The (100) surface of CoCu2Al4 [C2/m] (12.5 Å film) was studied in LDA, where its work function equals 4.3 eV.